Compound, Space group, Functional, Result
Ho3CuSiSe7, P6_3, r2SCAN, mean electron effective mass 0.76 electron masses
HfZrInC, R3m, r2SCAN, absorption of a small sphere in water (400 to 700 nm) 14 μm²/μm³; absorption of a small sphere in water (700 to 1350 nm) 6.4 μm²/μm³
Sc2PdGa2, C2/m, r2SCAN, reflectance (450 nm) 42 %; reflectance (550 nm) 50 %; reflectance (633 nm) 53 %; reflectance (650 nm) 54 %
Pd7GeP2, I4/mmm, r2SCAN, interband ε2 (3 eV) 11; interband ε2 (5 eV) 7.7
HfPd6Cu2, C2/m, r2SCAN, interband ε2 (0.5 eV) 70; interband ε2 (0.75 eV) 56; interband ε2 (1 eV) 44; interband ε2 (1.25 eV) 36; interband ε2 (1.5 eV) 32; interband ε2 (2 eV) 23
Ti5NbRu6, Immm, r2SCAN, colour CIELAB (L*) 81; colour CIELAB (a*) 1; colour CIELAB (b*) -4; colour CIELAB (C*) 4
CaGa2Al, Cmcm, r2SCAN, field gradient Vzz (Ca) 1.17 ×10²¹ V/m²; field gradient's asymmetry (Ca) 0.46; quadrupole coupling size (Ca) 1.16 MHz; highest NQR line (Ca) 0.242 MHz; field gradient Vzz (Ga) 3.05 ×10²¹ V/m²; field gradient's asymmetry (Ga) 0.56
RbMg4As2P, P4/mmm, r2SCAN+rVV10, nearest neighbours (Mg–As) 2.59 Å; nearest neighbours (Mg–P) 2.73 Å; nearest neighbours (Rb–As) 3.80 Å